CuTe2Cl (space group Cmce), scheme: MBD-FI, parts: layers by the tool for HSE06 with many-body dispersion → HSE06 exfoliation energy without dispersion correction -0.8 meV/Å^2
CsYSn4S10 (cesium yttrium tin sulfide) (space group P-1), scheme: MBD-FI, parts: layers by HSE06 without dispersion (on r²SCAN+rVV10's structures) → HSE06 exfoliation energy without dispersion correction -2.3 meV/Å^2
2H-WS2, scheme: MBD-FI, parts: layers by HSE06 without dispersion (on r²SCAN+D4's structures) → HSE06 exfoliation energy without dispersion correction -2.8 meV/Å^2
gamma-InSe (space group R3m), scheme: MBD-FI, parts: layers by HSE06 without dispersion (on r²SCAN+rVV10's structures) → HSE06 exfoliation energy without dispersion correction -1.3 meV/Å^2